DFT (r2SCAN) run on InNi7P2 in I4/mmm, no. 139 finished: V/N = 12.0 Å³ per atom
r²SCAN+U run on CuMgMn3O8 in C2/m, no. 12 finished: V/N = 11.0 Å³ per atom
DFT (r2SCAN) run on MgPd3Zr2 in P-3m1, no. 164 finished: V/N = 17.8 Å³ per atom
DFT (r2SCAN) run on AsPtTh in P3m1, no. 156 finished: V/N = 21.8 Å³ per atom